First-principles data

We ran PET-OMat-S (machine-learned potential) on a Pd-on-Si substitution in beta-molybdenum disilicide (1 in 18) and found that its substitution energy E$_{sub}$ is 0.63 eV. When a (11$\bar{2}$0)-oriented Sc$_2$Au$_4$ZnGa surface (R$\bar{3}$m, no. 166) (11.5 Å film) is calculated with HISS, the DOS within ~0.2 eV of E$_F$ is 0.383 states/eV per atom. When Ta3Nb5 (Im-3m) is calculated with PET-OMat-S (machine-learned potential), the bulk elastic modulus is 174 GPa. When neutral antisite Rh on the Nb sublattice (site 1 of 7) in Nb$_{13}$Rh$_3$ (Amm2, no. 38) (32-atom cell) is calculated with DFT-r2SCAN, the average nearest-neighbor outward relaxation at the defect site is -0.010 angstrom and the largest atomic shift in the host crystal is 0.056 angstrom. We ran PET-OMat-S (machine-learned potential) on Ba$_2$NiF$_6$ (P$\bar{3}$m1, no. 164) (remark: without LO-TO splitting) and found that its highest-frequency Γ mode without LO–TO splitting is 432 cm^-1. When a neutral H vacancy in Cs2NaScH6 (Fm-3m) (40-atom cell, from the pure elements) is calculated with SCAN+rVV10 (remark: doubtful: the cell isn't fully relaxed), the E$_{form}$ is 1.34 eV. When a (010)-oriented Y$_6$BSe$_3$S$_2$ surface (C2/m, no. 12) (17.6 Å film) is calculated with DFT-PBEsol, the WF is 2.70 eV. When a slab cut parallel to the (001) plane of YSc$_2$Te$_4$ (about 13 Å thick (on the ordered crystal's own axes), with S for the outermost Te) is calculated with DFT-r2SCAN, the theoretical electronic band gap is 0.00 eV. When the (110) surface of TaMnRuGa (F-43m) (6.4 Å film) is calculated with DFT-PBEsol, the surface energy per unit area is 2.40 J/m^2. We ran r2SCAN+rVV10 on Y$_2$Pt$_4$Ge$_3$Si (P$\bar{4}$m2, no. 115) and found that its DOS within ~0.4 eV of E$_F$ is 0.445 states/eV per atom. We ran MEAM (force field) on the (100) surface of Mn3Ni (I4/mmm) (8.7 Å film) and found that its surface energy per unit area is 1.72 J/m^2. We ran DFT-r2SCAN on a (11$\bar{2}$0)-oriented Ti$_4$SiC$_2$As surface (P$\bar{6}$m2, no. 187) (7.7 Å film) and found that its average nearest-neighbour interatomic distance is 2.185 angstrom, its distance between the top and bottom atomic planes of the slab is 7.192 angstrom and its smallest interatomic separation is 2.019 angstrom. We ran DFT-r2SCAN on BaSrCa2Zn4Sn4 (C2/m) (remark: doubtful: it relaxed to a cell whose proportions differ from the given one's by over 8%) and found that its DOS within ~0.4 eV of E$_F$ is 0.219 states/eV per atom. When CaZrSiGeO$_7$ (P1, no. 1) is calculated with DD-RSH-CAM, the theoretical electronic band gap is 8.19 eV. We ran DFT-r2SCAN on a Ru-on-Co substitution (site 4 of 7) in Co$_7$Ni$_2$Cu (P3m1, no. 156) (4.76% Ru) and found that its unit-cell edge length a is 2.484 angstrom, its lattice parameter c is 20.35 angstrom, its mean dopant–neighbour distance over the 12 closest atoms is 2.503 angstrom and its change in average atomic volume is 1.398 %. We ran r2SCAN+rVV10 on a (001)-oriented WAl surface (Fd$\bar{3}$m, no. 227) (10.9 Å film) (remark: doubtful) and found that its DOS within ~0.2 eV of E$_F$ is 0.543 states/eV per atom. When a (001)-oriented IrPTe surface (Pbca, no. 61) (6.1 Å film) is calculated with TASK, the CBM depth below vacuum is 3.81 eV. We ran DFT-PBEsol on the (010) surface of yttrium monocarbide (YC) (C2/m, no. 12) (3.5 Å film) and found that its WF is 2.71 eV. When a Nb-on-Au substitution in A15 Ta$_3$Au (Pm$\bar{3}$n, no. 223) (25% Nb) is calculated with BEEF-vdW, the DOS within ~0.4 eV of E$_F$ is 0.886 states/eV per atom. When Au substituting for W in W2C (P-31m) (1 in 18) is calculated with DFT-PBEsol, the substitution energy E$_{sub}$ is 2.64 eV. When Au$_4$Ag$_2$Li$_3$ (C2/m, no. 12) is calculated with DFT-PBEsol, the ΔE$_f$ is -0.34 eV per atom. When Yb$_3$Ag$_2$HgGe$_3$ (Amm2, no. 38) is calculated with DFT-r2SCAN (remark: doubtful), the DOS within ~0.4 eV of E$_F$ is 4.436 states/eV per atom. When InAl$_4$AsSb$_4$ (R3m, no. 160) is calculated with SevenNet-l3i5 (machine-learned potential), the ΔE$_f$ is -0.19 eV per atom. When Heusler Co$_2$MnGa is calculated with PBEsol+DMFT, the maximum dynamically screened moment of a d shell in the paramagnetic state is 3.240 μ_B and the largest instantaneous d-shell magnetic moment is 3.462 μ_B.